| formula | space group | system | method | remark | result |
|---|---|---|---|---|---|
| AuCu | P-3m1, no. 164 | with the lattice vectors of PtAu | WC | - | average DOS within approximately ±0.2 eV of the Fermi level 0.314 states/eV per atom; average Fermi velocity 10.49 10⁵ m/s |
| RuNbTa | I4mm, no. 107 | - | HISS | - | average DOS within approximately ±0.2 eV of the Fermi level 0.466 states/eV per atom; average Fermi velocity 5.628 10⁵ m/s |
| Ir2TiY | P4/mmm, no. 123 | - | r²SCAN+D3(BJ) | - | average DOS within approximately ±0.2 eV of the Fermi level 0.746 states/eV per atom; average Fermi velocity 3.341 10⁵ m/s; intraband plasma frequency ωp (isotropic average) 4.525 eV; in-plane Drude plasma frequency 4.321 eV; intraband plasma frequency ωp (E ∥ c) 4.907 eV; mean ρ0 × λ over crystal directions 11.42 10⁻¹⁶ Ω m² |
| ordered Sc2P0.5As0.5Bi | P2/m, no. 10 | shear strain of +1.8% between the [010] and [001] directions | r²SCAN-L | - | average DOS within approximately ±0.2 eV of the Fermi level 0.238 states/eV per atom |
| V2Al3 | C2/m | +2% uniaxial strain along [001] | PBEsol | - | average DOS within approximately ±0.2 eV of the Fermi level 0.428 states/eV per atom; strain energy 2.974 meV/atom; σ (uniaxial, tension positive) 3.341 GPa |
| Ti2HfN2 | Immm, no. 71 | at a pressure of 7.5 GPa | vdW-DF3-opt2 | - | average DOS within approximately ±0.2 eV of the Fermi level 0.398 states/eV per atom |
| Bi2Pb3Ca2O2 | P-4m2, no. 115 | - | vdW-DF-cx | - | average DOS within approximately ±0.2 eV of the Fermi level 0.058 states/eV per atom; Hill-averaged shear modulus GH 19.59 GPa; E_VRH 52.24 GPa; elastic stiffness c11 89.35 GPa; elastic stiffness c12 52.98 GPa; elastic stiffness c13 36.93 GPa |
| EuMn2Sb2 | P-3m1 | - | PBEsol | not the ground state | average DOS within approximately ±0.2 eV of the Fermi level 1.483 states/eV per atom; spin polarisation near the Fermi level -4.67 %; maximum site-projected spin moment 6.733 μB |
| Ga2At3 | I4_1/amd, no. 141 | +1.5% equibiaxial strain in (110) | HSE06 | doubtful | average DOS within approximately ±0.2 eV of the Fermi level 0.102 states/eV per atom |
| Hf2CSe | R3m | - | HSE06 | - | average DOS within approximately ±0.2 eV of the Fermi level 0.095 states/eV per atom |
| Ta4C2PS | P-6m2, no. 187 | with the lattice vectors of V4C2PS | optB88-vdW | - | average DOS within approximately ±0.2 eV of the Fermi level 0.328 states/eV per atom |
| ZnMoNb2 | P4/mmm, no. 123 | - | AM05 | - | average DOS within approximately ±0.2 eV of the Fermi level 0.500 states/eV per atom |
| MoTiGe | I4/mmm, no. 139 | - | vdW-DF-C09 | - | average DOS within approximately ±0.2 eV of the Fermi level 0.674 states/eV per atom |
| Ta4Nb3V | P4/mmm | - | HSE06 | - | average DOS within approximately ±0.2 eV of the Fermi level 1.189 states/eV per atom |
| RuMo2 | I4/mmm, no. 139 | with the lattice vectors of Ta2Ru | WC+SOC | - | average DOS within approximately ±0.2 eV of the Fermi level 1.371 states/eV per atom; average Fermi velocity 3.706 10⁵ m/s |
| SnNi2Sb | P-6m2, no. 187 | biaxially strained by +2.4% in the (0001) plane, cell otherwise fixed | HSE06 | - | average DOS within approximately ±0.2 eV of the Fermi level 0.388 states/eV per atom; average Fermi velocity 8.442 10⁵ m/s |
| Cu2Au3La | P6/mmm, no. 191 | - | HSE06 | - | average DOS within approximately ±0.2 eV of the Fermi level 0.525 states/eV per atom |
| AlGeS2 | R-3m, no. 166 | with the lattice vectors of AlSnS2 | optB88-vdW | doubtful: the average over energy may be far from the value at the Fermi level itself, and can even change the other way | average DOS within approximately ±0.2 eV of the Fermi level 0.390 states/eV per atom |
| InCd2Ba2 | Immm, no. 71 | - | r²SCAN+SOC | - | average DOS within approximately ±0.2 eV of the Fermi level 0.735 states/eV per atom |
| hcp silver | - | +2% equibiaxial strain in (11-20) | TPSS | - | average DOS within approximately ±0.2 eV of the Fermi level 0.281 states/eV per atom; average Fermi velocity 13.66 10⁵ m/s |
| PdFeRe | P3m1, no. 156 | - | LDA | not the ground state; doubtful | average DOS within approximately ±0.2 eV of the Fermi level 0.970 states/eV per atom; average Fermi velocity 3.817 10⁵ m/s |
| CoNiAl2 | P4/mmm | - | PBEsol+SOC | - | average DOS within approximately ±0.2 eV of the Fermi level 0.569 states/eV per atom |
| GaZnZr | C2/m, no. 12 | - | PBEsol | - | average DOS within approximately ±0.2 eV of the Fermi level 0.335 states/eV per atom; Hill-averaged shear modulus GH 75.95 GPa; E_VRH 189.1 GPa; intraband plasma frequency ωp (isotropic average) 3.312 eV; mean ρ0 × λ over crystal directions 22.15 10⁻¹⁶ Ω m²; Poisson's ratio (Hill) 0.245 |
| α-tin | Fd-3m, no. 227 | +1% equibiaxial strain in (110) | r2SCAN | - | average DOS within approximately ±0.2 eV of the Fermi level 0.038 states/eV per atom; strain energy 1.967 meV/atom; average of the two in-plane principal stresses (tension taken as positive) 0.851 GPa |